First-principles data

With transition-state theory with Eckart tunneling on PBE0-D3(BJ)//ωB97X-D3(BJ), we obtain for the gas-phase reaction HF + Si(OH)(OSiH3)3 → H2O + SiF(OSiH3)3 (second reactant: a molecular model of a lone silanol; surface modeled: silica) (remark: not checked against measurements) a common logarithm of the high-pressure limiting rate coefficient in cm³ molecule⁻¹ s⁻¹ at 100 °C of -24.3, a common logarithm of the high-pressure limiting rate coefficient in cm³ molecule⁻¹ s⁻¹ at 200 °C of -22.2, a common logarithm of the high-pressure limiting rate coefficient in cm³ molecule⁻¹ s⁻¹ at 300 °C of -20.8 and a common logarithm of the high-pressure limiting rate coefficient in cm³ molecule⁻¹ s⁻¹ at 400 °C of -19.8.
With transition-state theory with Eckart tunneling on r2SCAN-D4//ωB97X-D3(BJ), we obtain for the gas-phase reaction Hf(N(CH3)2)3Cp + cyclo[OSiH2OSiH2] → Hf(OSiH2OSiH2N(CH3)2)(N(CH3)2)2Cp (second reactant: a molecular model of a siloxane ring of two Si; surface modeled: silica) (remark: not checked against measurements; in ωB97M-V at 300 °C it's limited by collisions, so only an upper bound; overstated, as the saddle lies below the reactants) a common logarithm of the high-pressure limiting rate coefficient in cm³ molecule⁻¹ s⁻¹ at 100 °C of -9.6, a common logarithm of the high-pressure limiting rate coefficient in cm³ molecule⁻¹ s⁻¹ at 200 °C of -9.5, a common logarithm of the high-pressure limiting rate coefficient in cm³ molecule⁻¹ s⁻¹ at 300 °C of -9.5 and a common logarithm of the high-pressure limiting rate coefficient in cm³ molecule⁻¹ s⁻¹ at 400 °C of -9.5.